Computed values

1. self-trapped holes (a peroxide at charge +2) in amorphous In-Ga-Zn oxide (In:Ga:Zn = 4:1:1), mean over sites at the top of the valence band, Fermi level at the conduction band minimum, against the perfect film: DD-PBE0 (remark: a learned potential made the glass; not checked against measurements, and a related check on crystals missed) ΔEf (charge +2) 3.16 eV
2. neutral Ge atom interacting with a neutral Hf atom in vacuum, most stable electronic state found, E = 0 for the dissociated atoms: scalar-relativistic r2SCAN (remark: not checked against measurements) E_int at R = 0.35 Å 8033.3 eV, E_int at R = 0.4 Å 5420.7 eV, E_int at R = 0.45 Å 3794.3 eV, E_int at R = 0.5 Å 2726.6 eV, E_int at R = 0.6 Å 1454.8 eV, E_int at R = 0.7 Å 795.4 eV
3. vacant O site near the interface of the HfO2/SiO2 stack on the (001) face of Si, 0.3 Å into the Si from interface 1, the upper (001) face of Si against SiO2, total charge 0, reaction: among the atoms of Si-Si + HCl, a step that breaks Si-Si, Hf-Cl and O-H and forms Si-H, Si-Cl and Si-H: r2SCAN (remark: one path at one site in one model; an end point may not be fully relaxed; the path dips below its end; not checked against measurements) total-energy change from initial to final state 1.05 eV
4. a-HfO2 with a surface OH coverage of 6.7 per nm², tetrakis(dimethylamido)hafnium adsorbed on a full inhibitor layer of butylamine (bound by BuNH2 + OH* → C4H10N* + H2O; 4.2 per nm²), less one molecule per cell,, A = 1.19 nm², P = 10 Pa: transition-state theory on ωB97M-V//r2SCAN+rVV10 (remark: not checked against measurements; one patch of a glass that a learned potential made; the adsorbed precursor has a lower state, perhaps behind a barrier; with estimated vibrations) log₁₀ of the equilibrium fractional surface coverage of the undissociated molecule at 250 °C, reactions excluded -6.8
5. gas-phase EI fragmentation pathway MoClBr4 + e⁻ → MoBr4 + Cl⁺ + 2e⁻: ωB97M-V//ωB97X-D3(BJ) (remark: not checked against measurements) thermodynamic energy threshold E_thr at 0 K 14.65 eV
6. polar Pca2₁ phase of ZrO2 with 3.12 cat.% Sr and compensating vacancies on 1.56% of O sites, single-domain (001) epitaxial film at -3% in-plane biaxial strain, single Zr31SrO63 SQS, 1 ∥ long axis, 3 ∥ polarization defined relative to the fluorite phase: LDA (remark: not checked against measurements) e31 -0.24 C m⁻², e32 -2.30 C m⁻², e15 0.08 C m⁻², e24 0.88 C m⁻²
7. reaction cyclo[CH(SiI3)CHCHCHCH]* → cyclo[CH(SiI2)CHCHCHCH]* + I* on Si-terminated TiSi(210) (axes b < c < a): RPBE//rev-vdW-DF2 (remark: the saddle is mainly another motion than the bond's breaking) activation energy (Ea) relative to the adsorbed reactant state 0.18 eV, apparent activation barrier, referenced to the gas-phase reactant -0.14 eV
8. hydrogen interstitial (H_i) in the vicinity of the Al2O3–4H-SiC(0001) interface, 2.0 Å into the amorphous Al2O3 from interface 1, the Si face, (0001), of 4H-SiC against Al2O3, bonded to 1 O at charge +1, bonded to 2 Al at charge -1: HISS (remark: one site in one model; shallow levels aren't counted) favored charge state with the Fermi energy at the 4H-SiC VBM 1 e, thermodynamically stable charge state with the Fermi level at the 4H-SiC CBM -1 e
9. clean (0001) facet of Ru, reaction Hf(OtBu)4 → Hf(OtBu)3* + OtBu* (Hf(OtBu)4 = tetrakis(tert-butoxo)hafnium) at a full inhibitor layer of trimethoxy(propyl)silane (bound by Si(nPr)(OMe)3 → SiC6H15O3* + ½ H2; 1.9 per nm²), less one molecule per cell,, surface cell area 1.57 nm²: rev-vdW-DF2//r2SCAN+rVV10 (remark: not checked against measurements) transition-state energy relative to the separated reactants 1.47 eV, transition-state energy relative to the adsorbed state 2.48 eV, change in transition-state energy due to the inhibitor (inhibited − uninhibited, most favorable site on each) 3.13 eV, reaction energy to the adsorbed products, relative to the separated reactants 0.47 eV
10. NH2 on F-precovered Mo(110) (7.1 F/nm²), supercell area of 1.12 nm²: optB88-vdW//rev-vdW-DF2 (remark: the same calculation in rev-vdW-DF2 missed its lab check on clean surfaces) formation energy referenced to gas-phase NH3 and H2 -1.01 eV, adsorption energy difference from the bare surface (positive if weaker) 0.25 eV
11. H-precovered 4H-SiC(0001) surface with bilayer steps, bare only where the reaction needs open sites, reaction PH2* → PH* + H* (decomposition of an adsorbed fragment; the group's H moves to a surface C atom that is two bonds from its site) at two neighbouring atoms of a step's edge (C-PH2 and bare C), 2.62 nm² supercell: ωB97M-V//r2SCAN+rVV10 with a CCSD(T) cluster correction (remark: not checked against measurements) ΔrE -1.15 eV
12. low-cristobalite SiO2(101) (single-silanol coverage: 4.9 nm⁻²), band of the torsion of CH3 bonded to N (3 modes per cell) at the reacting site after the step O-H* + HfCp(NMe2)3 → O-Hf(C5H5)(NMe2)2* + HNMe2, 1.6 nm² surface cell: PBEsol (remark: not checked against measurements; the product may have lower forms; less sure, as it couples to atoms that were held; rough, from few k-points) IIR per cell (in-plane, x + y) 130 km/mol
13. electron-induced dipolar dissociation of gaseous Ta(SiH3)Cl4 into TaCl4⁺ and SiH3⁻: B2GP-PLYP-D3(BJ)//ωB97X-D3(BJ) (remark: not checked against measurements) thermodynamic energy threshold E_thr at 0 K 7.83 eV
14. AlCpI2 adsorbed on Al/Sc-terminated Al3Sc(111): detailed balance with unit sticking on optB88-vdW//rev-vdW-DF2 (remark: the same calculation in rev-vdW-DF2 missed its lab check on binding energies) log10 of the rate constant for desorption in s⁻¹ at 200 °C -9.1, log10 of the rate constant for desorption in s⁻¹ at 300 °C -4.5, log10 of the rate constant for desorption in s⁻¹ at 400 °C -1.3
15. β-Si3N4(0001) with 6.0 F and 6.0 NH per nm², ligand transfer F* + Sn(acac)2 → acac* + SnF(acac), which hands acac to a top Si atom (originally bonded to 3 N and 1 F), 1.50 nm² cell: r2SCAN+rVV10 (remark: the product has a lower form) product-state length of the new O-Si bond 1.66 Å
16. the reaction COOH* → CO2* + H* on Rh(211): r2SCAN+rVV10//rev-vdW-DF2 (remark: not checked against measurements; the slab's lower magnetic state isn't used) reaction energy relative to isolated adsorbed species, without coadsorbate interactions -0.45 eV
17. the fourth transition state in the aqueous cleavage of the Si-O bond of Si(OSiH3)F2-OSiH3 (a cluster model of SiO2) by NH2OH (by its O), 3 further explicit waters, etchant at 1 mol/L, associative path; at this point: Si-O breaks: ωB97M-V/SMD//B3LYP-D4 Si-O Wiberg bond order (bond to the leaving group) 0.12, charge of the central Si in Knizia's intrinsic atomic orbital scheme 1.93 e, intrinsic atomic orbital (IAO) charge of the departing oxygen -0.89 e
18. Cl2 adsorbed on the hydrogen-terminated Si0.5Ge0.5(100) surface with a (2×1) dimer reconstruction and a single H on each dimer atom, molecularly adsorbed at 0.82 per nm²: r2SCAN+rVV10 (remark: one random arrangement of the alloy; at best metastable, as a reacted form is lower in r2SCAN+rVV10) minimum Cl-H distance between adsorbate Cl and surface H 2.02 Å, largest adsorption-induced change in Cl-Cl bond length 0.075 Å
19. gas-phase dissociative ionization e⁻ + BMe2(NMe2) → BMe(NMe2)⁺ + CH3 + 2 e⁻: PBE0-D3(BJ)//ωB97X-D3(BJ) (remark: not checked against measurements) thermodynamic energy threshold E_thr at 0 K 9.94 eV
20. tetragonal (P42/nmc) phase of Hf0.5Zr0.5O2 doped with Dy on 12.5% of cation sites, with 3.12% of the O sites vacant for charge compensation, zero pressure, one Hf14Zr14Dy4O62 SQS: HSE06 (remark: not checked against measurements; the tetragonal cell is distorted, and is tetragonal only on average; nearer to cubic than to tetragonal) mean high-frequency relative permittivity 4.49
21. (Mg, Mo)-codoped w-GaN with Mg on 6.25% and Mo on 2.08% of cation sites, zero pressure, one Ga44Mg3MoN48 SQS: PBEsol (remark: not checked against measurements) electromechanical coupling factor kt² 1.8 %
22. eighth transition state in the aqueous cleavage of the Si-N bond of Si(OSiH3)(NH2)2-NHSiH3 (a cluster model of silicon oxynitride) by water (helped by H3PO4), 3 further explicit waters, etchant at 1 mol/L, associative path; at this point: Si-N breaks: B3LYP-D4/C-PCM Si-N bond distance (bond to the leaving group) 2.491 Å, magnitude of the unstable-mode frequency 168 cm⁻¹
23. the Σ97 (940)[001] symmetric tilt grain boundary in fcc Cu: r2SCAN min. Cu-Cu interatomic distance, d_min 2.25 Å
24. W adatom on free-standing monolayer WSi2N4: r2SCAN+rVV10 favoured charge state q for EF in the middle of the gap 0.00 e